Simulation summary

At the r2SCAN+rVV10 level, the band of the umbrella of CH3 bonded to N (mixed with the antisymmetric deformation of CH3 bonded to N; 3 modes per cell) at the reacting site before the step NMe2* + H* → HNMe2 (earlier: HNMe2 dissociates at a bond to H) on clean Ir(111) (1.0 nm² per periodic cell) (remark: such values missed their lab check in r2SCAN+rVV10) shows a harmonic wavenumber (intensity-weighted mean) of 1436 cm-1 and a harmonic wavenumber with D in place of H of 1100 cm-1.
At the PBEsol level, the band of the up-and-down vibration of H bonded to three Mo (mixed with the in-plane vibration of H bonded to three Mo; 2 modes per cell) at the reacting site after the step H2 → H* + H* (H2 dissociates at a bond to H) on Mo(110), with half a layer of O in threefold hollows (2×1) (1.1 nm² cell) (remark: such values missed their lab check in r2SCAN+rVV10; the product may have lower forms) shows a harmonic wavenumber (intensity-weighted mean) of 1322 cm-1.
At the r2SCAN+rVV10 level, a gain peak (mostly the symmetric C-H stretch of CH2 bonded to two C) in the infrared difference spectrum (after less before, reacting groups only, field normal to the surface, 20 cm-1 line width) of the step Si-H* + Ru(EtCp)(dmpd) → Si-Ru(EtCp)* + Hdmpd (dmpd = 2,4-dimethylpentadienyl) on H-terminated Si(100)-(2×1) (one H per dimer atom) (1.2 nm² per periodic cell) (remark: the product may have lower forms) shows a harmonic wavenumber of 2979 cm-1.
According to HSE06 at r2SCAN's lattice, the complex formed by beryllium replacing aluminum and silicon replacing aluminum in wurtzite AlN in P6<sub>3</sub>mc, hexagonal (charge 0, C1 symmetry, local vibrational mode: the highest of 2, mostly of atoms other than the defect's Si and Be, in a phonon gap) (remark: its lab check passed, but had no case like this) has a harmonic wavenumber of 595 cm-1.
According to r2SCAN+rVV10, the band of the bend of OH bonded to two Zr (the 3rd highest in wavenumber of 4 such; 3 modes per cell) at the reacting site before the step O-H* + SiMe3(NMe2) → O-SiMe3* + HNMe2 on hydroxylated m-ZrO<sub>2</sub>(001) surface at a bridging OH coverage of 7.5 nm⁻² (1.1 nm² per periodic cell) (remark: such values missed their lab check in r2SCAN+rVV10; less sure, as it couples to atoms that were held) has a harmonic wavenumber (intensity-weighted mean) of 577 cm-1 and a harmonic wavenumber with D in place of H of 476 cm-1.
At the RPBE level, the complex formed by carbon replacing sulfur and molybdenum replacing tungsten in 2H-WS<sub>2</sub> (2H polytype, at the measured lattice, charge 0, Cs symmetry, local vibrational mode: the highest of 5) shows a harmonic wavenumber of 653 cm-1.
According to r2SCAN+rVV10, a loss peak (mostly the Si-O stretch of O bonded to Mg and Si; the lower in wavenumber of 2 such) in the infrared difference spectrum (after less before, reacting groups only, field normal to the surface, 20 cm-1 line width) of the step Mg-O-H* + Hf(NMe2)4 → Mg-O-Hf(NMe2)3* + HNMe2 (earlier: MgCp2 binds at O-H and loses Cp as CpH, then H2O replaces the grafted group's Cp with OH, releasing CpH) on Q³ α-cristobalite SiO<sub>2</sub>(101) surface (4.9 SiOH nm⁻²) (1.6 nm² per periodic cell) (remark: such values missed their lab check in r2SCAN+rVV10; other bonds also changed, which the equation doesn't show; the product may have lower forms) has a harmonic wavenumber of 1054 cm-1.
According to r2SCAN, the complex formed by the oxygen self-interstitial and the oxygen self-interstitial in cubic Y<sub>2</sub>O<sub>3</sub> (charge -2, C1 symmetry, local vibrational mode: the 3rd highest of 4) (remark: its lab check passed, but had no case like this; may lie within the host's longitudinal optical band) has a harmonic wavenumber of 642 cm-1, a harmonic wavenumber (¹⁸O in place of ¹⁶O at both of the defect's O) of 637 cm-1 and a harmonic wavenumber (¹⁸O in place of ¹⁶O at an O 2.65 Å from the defect's O) of 638 cm-1.
At the r2SCAN level, the complex formed by boron replacing gallium and a beryllium interstitial defect in wurtzite GaN (charge +2, Cs symmetry, local vibrational mode: the 3rd highest of 13) shows a harmonic wavenumber of 827 cm-1 and a harmonic wavenumber (¹⁰B in place of ¹¹B at the defect's B) of 849 cm-1.
At the rev-vdW-DF2 level, the band of the rock of CH3 bonded to Si (mixed with the antisymmetric Si-C stretch of CH3 bonded to Si; the 2nd highest in wavenumber of 3 such; 2 modes per cell) at the reacting site after the step S-H* + SiMe3(NMe2) → S-SiMe3* + HNMe2 on zinc-blende ZnS(110) with 1 ML of H<sub>2</sub>S (one per surface Zn), one-third dissociated into SH and H (1.2 nm² per periodic cell) (remark: the product may have lower forms) shows a harmonic wavenumber (intensity-weighted mean) of 758 cm-1.
At the PBEsol level, the band of the C-H stretch of CH2 bonded to C and N (mixed with the symmetric C-H stretch of CH3 bonded to N; the lower in wavenumber of 2 such; 3 modes per cell) at the reacting site after the step Si-H* + Hf(NEtMe)4 → Si-Hf(NEtMe)3* + HNEtMe on Si0.5Ge0.5(100)-(2×1), with one H on each dimer atom (1.2 nm² cell) (remark: one random arrangement of the alloy; the product may have lower forms) shows a harmonic wavenumber (intensity-weighted mean) of 2874 cm-1.
At the PBEsol level, the band of the bend of OH bonded to Ga and In (the lower in wavenumber of 2 such; one mode per cell) at the reacting site after the step O-H* + TiCl4 → O-TiCl3* + HCl on amorphous InGaZnO<sub>4</sub> with 6.9 OH/nm² (1.2 nm² per periodic cell) (remark: such values missed their lab check in r2SCAN+rVV10; one small patch, and a learned potential made the glass; the product may have lower forms) shows a harmonic wavenumber of 598 cm-1.
At the r2SCAN+rVV10 level, the band of the C-C stretch of CH3 bonded to C (mixed with the rock of CH3 bonded to N; the highest in wavenumber of 3 such; one mode per cell) at the reacting site after the step Hf(NEtMe)4 → Hf(NEtMe)3* + NEtMe* on Ge(100)-p(2×2) (clean, buckled dimers) (1.3 nm² per periodic cell) (remark: the product may have lower forms) shows a harmonic wavenumber of 1105 cm-1.
According to PBEsol, the band of the C-O stretch of CO bonded to Ru (the higher in wavenumber of 2 such; one mode per cell) at the reacting site after the step Ru(chd)(CO)3 → Ru(chd)(CO)2* + CO (chd = 1,3-cyclohexadiene) on hydroxylated α-Al<sub>2</sub>O<sub>3</sub>(0001) surface with 15.3 bridging OH groups per nm² (1.4 nm² per periodic cell) (remark: such values missed their lab check in r2SCAN+rVV10; the product may have lower forms) has a harmonic wavenumber of 1985 cm-1.
According to rev-vdW-DF2, the band of the O-H stretch of hydrogen-bonded OH bonded to two Hf (3 modes per cell) at the reacting site before the step O-H* + TaCl5 → O-TaCl4* + HCl on hydroxylated m-HfO<sub>2</sub>(-111) (2.3 terminal OH and 2.3 μ-OH per nm²) (1.3 nm² per periodic cell) (remark: such values missed their lab check in r2SCAN+rVV10) has a harmonic wavenumber (intensity-weighted mean) of 2946 cm-1.
According to r2SCAN, a vacancy of Si next to interstitial H in 3C-SiC in F-43m (3C polytype, charge -1, C3v symmetry, local vibrational mode: the highest of 2, mainly a stretch of C-H) has a harmonic wavenumber of 3005 cm-1, a harmonic wavenumber (D in place of the defect's H) of 2203 cm-1 and a harmonic wavenumber (¹³C in place of ¹²C at a C 1.10 Å from the defect's H) of 2996 cm-1.
According to r2SCAN, Al on La's site next to Hf on La's site in hexagonal La2O3 in P-3m1 (charge +1, C1 but nearly Cs symmetry, local vibrational mode: the 4th highest of 5) (remark: its lab check passed, but had no case like this) has a harmonic wavenumber of 620 cm-1.
According to HSE06 at r2SCAN's lattice, P on Si's site next to interstitial H in ZrSiO4 in I41/amd (charge 0, Cs symmetry, local vibrational mode: the highest of 5, mainly a stretch of P-H) (remark: rough, as the stretch pulls hard on its neighbours) has a harmonic wavenumber of 2629 cm-1.
At the rev-vdW-DF2 level, the band of the antisymmetric Si-C stretch of CH3 bonded to Si (mixed with the rock of CH3 bonded to Si; skeletal bend at Si bonded to two C and two N; the higher in wavenumber of 2 such; one mode per cell) at the reacting site after the step N-H* + SiMe2(NMe2)2 → N-SiMe2(NMe2)* + HNMe2 on β-Si<sub>3</sub>N<sub>4</sub>(0001) with 6.0 NH<sub>2</sub>/nm² and 6.0 NH/nm² (1.5 nm² per periodic cell) (remark: such values missed their lab check in r2SCAN+rVV10; the product may have lower forms) shows a harmonic wavenumber of 765 cm-1.
According to r2SCAN, the carbon self-interstitial in diamond (C) (charge -1, D2 but nearly D2d symmetry, local vibrational mode: the 2nd highest of 2) has a harmonic wavenumber of 1593 cm-1 and a harmonic wavenumber (¹³C in place of ¹²C at the defect's C) of 1557 cm-1.
At the r2SCAN level, the complex formed by boron replacing magnesium and a vacancy on the oxygen sublattice in rock-salt MgO (charge +1, Cs symmetry, local vibrational mode: the 2nd highest of 2) (remark: its lab check passed, but had no case like this) shows a harmonic wavenumber of 941 cm-1 and a harmonic wavenumber (¹⁰B in place of ¹¹B at the defect's B) of 967 cm-1.
At the r2SCAN+rVV10 level, a gain peak (mostly the symmetric C-H stretch of CH3 bonded to Pt) in the infrared difference spectrum (after less before, reacting groups only, field normal to the surface, 20 cm-1 line width) of the step Pt(MeCp)Me3 → C9H15Pt* + H* (Pt(MeCp)Me3 dissociates at a C-H bond of the ring's methyl) on ruthenium(0001) carrying a quarter monolayer of oxygen in hcp hollows, (2×2) (1.0 nm² per periodic cell) (remark: such values missed their lab check in r2SCAN+rVV10; the product may have lower forms) shows a harmonic wavenumber of 3020 cm-1.
According to HSE06 at r2SCAN's lattice, the complex formed by aluminum replacing silicon and a vacancy on the oxygen sublattice in hafnon (HfSiO<sub>4</sub>) (charge 0, Cs symmetry, local vibrational mode: the 2nd highest of 2, mainly a stretch of O-Al, in a phonon gap) (remark: its lab check passed, but had no case like this) has a harmonic wavenumber of 820 cm-1.
According to r2SCAN, the complex formed by chlorine replacing oxygen and a hydrogen interstitial defect in cuprite Cu<sub>2</sub>O (charge 0, C1 symmetry, local vibrational mode: the highest of 3, mainly a stretch of Cu-H) (remark: the structure may be metastable in r2SCAN; may depend on the cell's size and k-points) has a harmonic wavenumber of 1559 cm-1 and a harmonic wavenumber (D in place of the defect's H) of 1110 cm-1.